Within DFT (PBEsol), a random distribution of Ag on the Ti sublattice of orthorhombic Si2Ti (Fddd) (concentration 36% on the titanium sublattice, 11.9 per 100 sites overall) is found to have a shortest Ag–Ag distance of 2.87 angstrom, a closest Ag···Ti contact of 2.89 angstrom, a closest Ag···Si contact of 2.41 angstrom, a shortest Ti–Ti distance of 3.11 angstrom, a closest Ti···Si contact of 2.46 angstrom and a shortest Si–Si distance of 2.35 angstrom.